[r²SCAN] Ag2Rb3F6 [I4/mmm]: V/N = 19 Å^3/atom